| Formula | Symmetry | Method | Highest magnetic moment on any atom [Bohr magnetons] | Magnetization [T] | Modulus of the electron spin polarization P(E_F) [%] | Energy gain of the FM state over the most stable alternative spin configuration [meV per magnetic atom] |
|---|---|---|---|---|---|---|
| Mn2Se2S | Fddd, orthorhombic | DFT (r2SCAN) | 4.01 | 0.92 | 100 | 9 |